Computed values

formula, space group, case, functional, result
monoclinic YSc5P6(010) slab, C2/m, 16.9-Å-thick slab, PBEsol, N(E) within ~0.2 eV of E_F 0.216 states/eV per atom
tetragonal ThFe2Ge2, I4/mmm, "Si_Ge, 1 out of 10", r2SCAN, N(E) within ~0.4 eV of E_F 0.677 states/eV per atom
tetragonal Rh2Pt(100) slab, I4/mmm, 6.8-Å-thick slab, r2SCAN+SOC, N(E) within ~0.2 eV of E_F 1.684 states/eV per atom
trigonal Y3PtIn5, P31m, "Hg_In (9-fold site), 1 out of 15", HSE12s, N(E) within ~0.4 eV of E_F 0.260 states/eV per atom